First-principles data

With PBE0-D3(BJ) on r2SCAN+rVV10 geometries, we obtain for the reaction Hf-O + HF → Hf-F + H-O of one molecule with one Hf-O bond in amorphous Hf2Si2O5N2 (at one 2.02 Å bond picked for a low transition state, with the attacked Hf bonded to 6 O, and the leaving O to 2 Hf at an angle of 104° to the bond) (remark: a learned potential made the glass) a theoretical zone-centre energy gap of the cell prior to the molecule's arrival of 4.85 eV. Calculations on the reaction Si-O + H2O → Si-OH + H-O of one molecule with one Si-O bond in organosilicate glass (SiCOH) with one methyl group to three Si (modelled as Si30C10O55H30) (at one 1.62 Å bond picked as typical, with the attacked Si bonded to 4 O, and the leaving O to 2 Si at an angle of 132° to the bond) with r2SCAN+rVV10 (remark: not checked against measurements; the glass is a bond-switching model) yield a ΔE(free molecule + empty glass → pre-reaction complex) of -0.48 eV. With HSE06, we obtain for lithium ad-atom on a single freestanding sheet of 2H-phase MoSe$_{2}$ (remark: depends on the cell's size; not checked against measurements) a binding energy of the free neutral atom to the sheet (positive if bound) of 1.49 eV. Calculations on the etch step (*O)TiF3 + HF(g) → *OH + TiF4(g) (HF breaking the last Ti-O back bond; once the site has reacted with 2 HF; Ti in place of the reacting Si atom; the site also has a dative bond to *OH) on α-cristobalite SiO2(101) with 4.9 single silanols per nm² (1.63 nm² cell) with transition-state theory on HSE06-D3(BJ)//r2SCAN+rVV10 with a ωB97M-V cluster correction (remark: r2SCAN+rVV10 missed its lab check on barriers; a higher saddle may lie on the way; the products lie above the transition state) yield a log10(r/s⁻¹) for barrier crossing per vacant site from the gas at 1 Torr and 25 °C of -6.8, a log10(r/s⁻¹) for barrier crossing per vacant site from the gas at 1 Torr and 250 °C of -3.1, a log10(r/s⁻¹) for barrier crossing per vacant site from the gas at 1 Torr and 600 °C of -1.1, a log₁₀[k(25 °C)/s⁻¹] for reaction from the adsorbed complex of -4.5, a log₁₀[k(250 °C)/s⁻¹] for reaction from the adsorbed complex of 2.5 and a log₁₀[k(600 °C)/s⁻¹] for reaction from the adsorbed complex of 6.2. Calculations on an In atom (with a share of the trapped electrons; neighbours O at 2.05, 2.21, 2.23, 2.26 and 2.39 Å; nearest metal In at 2.83 Å; 3.67 Å from the defect) at interstitial H (charge -1; as a hydroxyl; nearest metals Ga at 2.5 Å, In at 2.7 Å, Zn at 3.0 Å, In at 3.4 Å and In at 3.5 Å) in InGaZnO$_{4}$ quenched into the amorphous state at 270 K ps⁻¹ with r²SCAN (remark: such values missed their lab check, which had only other elements; a learned potential made the glass; it may ionize in a larger cell; metals trap two of the electrons, and in HSE06 such forms are almost never as stable as charge +1) yield a C_Q(¹¹⁵In) of -247 MHz and an electric-field-gradient (EFG) asymmetry η of 0.27. Calculations on trimethyl(pyrrolidino)silane adsorbed on bare RuO2(110) (molecular adsorption, coverage 0.85 nm⁻²) with vdW-DF2 (remark: the same calculation in r2SCAN+rVV10 missed its lab check; at best metastable, as a reacted form is lower in r2SCAN+rVV10) yield an adsorption energy E$_{ads}$ (negative = exothermic) of -1.35 eV. With ωB97M-V//ωB97X-D3(BJ), we obtain for gaseous SeO2F (name: fluorodioxoselenium) (remark: spin-contaminated) an O 2p character of the orbital vacated on vertical ionization of 74 %, a Se 4s character of the orbital vacated on vertical ionization of 10 %, a Se 4p character of the orbital vacated on vertical ionization of 8 %, a F 2p character of the orbital vacated on vertical ionization of 5 % and a √⟨r²⟩ of the orbital emptied upon vertical ionization of 1.4 Å. Calculations on the gas-phase dissociative ionization e⁻ + YMe2 → YMe⁺ + CH3 + 2 e⁻ with ωB97M-V//ωB97X-D3(BJ) (remark: not checked against measurements) yield a thermochemical onset at 0 K of 8.50 eV. With LAK on r2SCAN geometries, we obtain for an O atom (bonded to 1 In and 2 Ga; 2.60 Å from the defect) at interstitial H (charge -1; as a hydroxyl; nearest metals Ga at 2.4 Å, In at 2.6 Å, In at 2.7 Å, Ga at 2.8 Å and Ga at 2.9 Å) in amorphous In-Ga oxide (In:Ga = 1:1) (remark: such values missed their lab check; a learned potential made the glass; the structure isn't a minimum in HSE06; metals trap two of the electrons, and in HSE06 such forms are almost never as stable as charge +1; includes a lasting rearrangement of the glass) a ¹⁷O quadrupolar coupling constant C_Q of 5.79 MHz. Calculations on gaseous SiMe3(OH) (name: hydroxytrimethylsilane) with ωB97M-V//ωB97X-D3(BJ) yield a positive-ion energy change on relaxing from the neutral's geometry of -0.81 eV. Calculations on the aqueous-phase H$_{3}$O⁺-promoted hydrolysis of the Si–O linkage in a Si(NHSiH$_{3}$)$_{2}$(OH)-OSiH$_{3}$ cluster representing silicon oxynitride (3 additional explicit water molecules, 1 M etchant, associative mechanism) with ωB97M-V/SMD//B3LYP-D4 (remark: this method missed its lab check) yield a ΔG(separated reactants → adduct IM3) at 25 °C of 29.7 kJ mol⁻¹, a relative Gibbs energy of TS4 (2 H transfers, 25 °C, separated reactants taken as zero) of 52.1 kJ mol⁻¹, a Gibbs free energy of the fourth intermediate (adduct) relative to the separated reactants at 25 °C of 44.6 kJ mol⁻¹, a Gibbs energy at 25 °C of the fifth transition state, in which the silicon–oxygen bond breaks, measured from the separate reactants of 54.2 kJ mol⁻¹ and a G$_{rel}$ of the product complex (25 °C, reference: infinitely separated reactants) of 11.3 kJ mol⁻¹. With B3LYP-D4/C-PCM, we obtain for the fourth intermediate in the aqueous cleavage of the Si-O bond of SiF3-OSi(OH)3 (a cluster model of SiO2) by HO2⁻ (keeping its O-O bond) (3 further explicit waters, etchant at 1 mol/L, associative path; at this point: adduct) a d(Si–O) for the bond to the leaving group of 1.825 Å. With ωB97M-V//ωB97X-D3(BJ), we obtain for the product complex of the gas-phase ligand exchange MoI4 + AlH3 → MoHI3 + AlH2I (triplet) (remark: not checked against measurements) a ΔH_298 with respect to the isolated reactants of -141.2 kJ mol⁻¹. With r2SCAN-D4//PBE0-D3(BJ), we obtain for the gas-phase reaction ZrCl(NH2)3 → ZrCl(NH2)2 + NH2 (remark: not checked against measurements) a reaction enthalpy for bond cleavage at 298 K of 398.4 kJ mol⁻¹. Calculations on a 180° domain wall of (010) orientation in ZrO$_{2}$ in its polar orthorhombic Pca2_1 structure (with the tetragonal pattern reversed and the polar layers shifted by half a cell, strained across the polar axis by +1.5% along a and 0% along b) with r²SCAN (remark: not checked against measurements) yield a domain wall energy density of 261.5 mJ/m², a barrier for rigid one-step wall motion, O staying in its cation tetrahedron of 506.8 mJ/m² and a change in polarization across the wall, with oxygen staying in its cation tetrahedron of 95.9 μC/cm2. Calculations on orthorhombic Pt-Ga compound Pt$_{5}$Ga$_{3}$ [Cmmm, no. 65] (crystal structure from r2SCAN, cell edges c, a, b in order of increasing length) with r2SCAN + Boltzmann transport with a constant mean free path (remark: this method missed its lab check; the lattice has imaginary phonons at 295 K in one or more functionals; so anisotropic that a polycrystal's value can lie far from the mean) yield an apparent Hall density at T = 295 K based on the magnitude of the average R$_{H}$ of 2.19 ×10²² cm⁻³ and a 295 K Hall mobility per nm of MFP of 1.96 cm² V⁻¹ s⁻¹. Calculations on P21/c Hf$_{0.5}$Zr$_{0.5}$O$_{2}$ co-doped with 6.25% Al and 6.25% Sc on the cation sublattice, charge-compensated by vacancies on 3.12% of O sites (fully relaxed, single Hf$_{14}$Zr$_{14}$Al$_{2}$Sc$_{2}$O$_{62}$ SQS) with HSE06 (remark: not checked against measurements) yield a theoretical E$_{gap}$ (counting any defect levels) of 5.3 eV. With r2SCAN with a full core hole, we obtain for the O atom (of those within 4 Å) whose 1s level changes most at an O vacancy (charge +2) in amorphous In-Zn-O with In:Zn = 1:3 (remark: such values missed their lab check; a learned potential made the glass; some sites include a lasting rearrangement of the glass) a site-to-site variation in the centroid shift of the oxygen K-edge absorption spectrum (1σ, 16 sites) of 0.22 eV, a change in centroid energy of an atom's O K-edge absorption on introducing the defect, averaged over the 4 sites with a first coordination shell of 2 In and 2 Zn of 0.01 eV, a change in centroid energy of an atom's O K-edge absorption on introducing the defect, averaged over the 6 sites with a first coordination shell of 1 In and 3 Zn of -0.02 eV and a shift of the centroid of the O K-edge absorption (relative to the same atom without the defect, mean over the 3 sites where it's bonded to 4 Zn) of -0.27 eV. With HSE06-D3//r2SCAN+rVV10, we obtain for clean MgO(100) with adsorbed HBr (molecular adsorption, coverage 0.71 nm⁻²) (remark: not checked against measurements; at best metastable, as a reacted form is lower in r2SCAN+rVV10) an adsorption energy E$_{ads}$ (negative = exothermic) of -0.36 eV. Calculations on C on O's site next to F on O's site in β-Ga2O3 [C2/m] (in its lowest form at each charge) with HSE06 (remark: its two charges lie on unlike sites or axes; not checked against measurements) yield a (-/+) level relative to the valence band maximum of 3.14 eV, a shift per unit pressure of the (+1/-1) defect level measured from the valence band edge, E$_{T}$ − E$_{V}$ of 15 meV/GPa and a pressure coefficient of the depth of the (+1/-1) charge transition level below the conduction band edge of 31 meV/GPa. With transition-state theory on ωB97M-V//r2SCAN+rVV10, we obtain for the ligand transfer F* + AlCl(CH3)2 → CH3* + AlFCl(CH3), which hands CH3 to a top Y atom (originally bonded to 8 F) on YF$_{3}$ (010) surface (1.66 nm² surface cell) (remark: r2SCAN+rVV10 missed its lab check on barriers; a higher saddle may lie on the way; a lower path may exist; the products lie above the transition state) a log10(rate/s⁻¹) per free site, from the gas at 1 Torr and 350 °C of -0.6, a log10 of the rate coefficient in s⁻¹ for crossing the activation barrier from the adsorbed state, 150 °C of -5.4, a log10 of the rate coefficient in s⁻¹ for crossing the activation barrier from the adsorbed state, 250 °C of -2.0 and a log10 of the rate coefficient in s⁻¹ for crossing the activation barrier from the adsorbed state, 350 °C of 0.3. With ωB97X-D3(BJ), we obtain for the reactant complex of the gas-phase protolysis Ir(EtCp)(cod) + HCl → Ir(cod)Cl + EtCpH (singlet; EtCpH: 1-ethylcyclopentadiene, cod: 1,5-cyclooctadiene) an entropy difference ΔS vs. free reactants (298 K, 1 bar) of -138.6 J/(mol K) and an overall charge on the first reactant's atoms by Hirshfeld (stockholder) partitioning of 0.05 e. With scalar-relativistic r2SCAN, we obtain for an isolated pair of neutral Lu and Bi atoms (lowest electronic state found, spin-unrestricted) an expectation value of the total spin-squared operator S² at r = 1 Å of 2.01, an expectation value of the total spin-squared operator S² at r = 1.1 Å of 2.01, an expectation value of the total spin-squared operator S² at r = 1.2 Å of 2.01, an expectation value of the total spin-squared operator S² at r = 1.3 Å of 2.01, an expectation value of the total spin-squared operator S² at r = 1.4 Å of 2.01 and an expectation value of the total spin-squared operator S² at r = 1.5 Å of 0.00. With CCSD(T)//ωB97X-D3(BJ), we obtain for the reaction HC$_{3}$N(g) + e⁻ → C$_{2}$H⁻(g) + CN(g) (parent molecule: cyanoacetylene) (remark: not checked against measurements) a thermochemical onset at 0 K of 3.50 eV. Calculations on gaseous HfCl(NMe2) (name: chloro(dimethylamido)hafnium) with ωB97X-D3(BJ) yield a stockholder (Hirshfeld) charge on Hf of 0.37 e, a stockholder (Hirshfeld) charge on Cl of -0.24 e and a Hirshfeld charge on the NMe2 ligand of -0.13 e. Calculations on the reaction O-H* + HfCp2Me2 → O-Hf(C5H5)Me2* + CpH (HfCp2Me2 = bis(cyclopentadienyl)dimethylhafnium) on a-Ta$_{2}$O$_{5}$ with a surface OH coverage of 4.7 per nm² (1.27 nm² supercell) with rev-vdW-DF2//r2SCAN+rVV10 (remark: r2SCAN+rVV10 missed its lab check on barriers; one patch of a glass that a learned potential made; the slab has a lower form) yield an activation barrier from the adsorbed state of 1.33 eV and an E$_{TS}$ − E(separated reactants) of 0.18 eV. Calculations on La substituting for Hf (LaHf) in monoclinic hafnium zirconium oxide (HfZrO$_{4}$) [Pc, no. 7] (polar orthorhombic, layer-by-layer Hf/Zr ordering on (001), defect charge -1) with r²SCAN (remark: such values missed their lab check) yield a defect-induced change in the 1s binding energy of one oxygen atom 3.0 Å from the center of the defect (initial-state model, relative to the perfect crystal) of 0.00 eV, a defect-induced change in the 1s binding energy of one oxygen atom 3.5 Å from the center of the defect (initial-state model, relative to the perfect crystal) of -0.15 eV, a defect-induced change in the 1s binding energy of one oxygen atom 3.6 Å from the center of the defect (initial-state model, relative to the perfect crystal) of -0.11 eV and a defect-induced change in the 1s binding energy of one oxygen atom 4.6 Å from the center of the defect (initial-state model, relative to the perfect crystal) of -0.30 eV. With LC-ωPBE-D3(BJ)/SMD//B3LYP-D4 with no outer waters, we obtain for the aqueous conversion of [Zr(C2H4NO2)2(OH)2(H2O)] (capped octahedral, singlet, ligand bound by 2 amine N and 2 carboxyl O) to [Zr(C2H4NO2)(C2H5NO2)(OH)3(H2O)] (octahedral, singlet, ligand bound by 2 carboxyl O, protonated at amine N) (balanced by liquid water; ligand, in any protonation state: glycinate) (remark: not checked against measurements) a standard-state Gibbs free energy change (25 °C) of 14.1 kJ mol⁻¹. With r²SCAN, we obtain for C substituting for O (CO) in monoclinic HfO$_{2}$ [P2$_{1}$/c, no. 14] (charge +4, at a 3-fold site of O, C1 symmetry, local vibrational mode: the 3rd highest of 3) (remark: its lab check passed, but had no case like this; may lie within the host's longitudinal optical band) a vibrational frequency in the harmonic approximation of 858 1/cm and a harmonic LVM frequency (defect carbon as ¹³C instead of ¹²C) of 854 1/cm. Calculations on Si at the Σ3 (112)[1-10] symmetric tilt grain boundary in fcc Cu (1.6 solute atoms per nm²) with PBEsol (remark: the same calculation in r2SCAN missed its lab check) yield a minimum segregation energy over all sites, relative to the most stable bulk Cu site (negative if bound) of -0.15 eV. With RPBE ΔSCF on r2SCAN+rVV10 geometries, we obtain for a surface Ti atom (bonded to H and 8 Si, and to C of the adsorbate; 0.1 Å above the adsorbate-free surface's top heavy atom) beside intact adsorbed GaMe3 on clean C54-TiSi$_{2}$(001) slab (adsorption density 0.64 nm⁻²) (remark: its lab check passed, but had no case like this; the thin slab distorts; the surface is metastable, as it has a lower form; its calibration, in a metal, may not carry over; at best metastable, as a reacted form is lower) a Ti 2p3/2 core-level binding energy (CLBE, Fermi-level reference, aligned to one measured peak) of 454.00 eV. With optB88-vdW//rev-vdW-DF2, we obtain for the reaction Al(iPr-amd)I* → Al(iPr-amd)* + I* on Al-terminated θ-CuAl2(001) (iPr-amd: N,N'-diisopropylacetamidinate) (remark: this method puts whole depositions too far uphill) a reaction energy with each species adsorbed separately of 0.37 eV.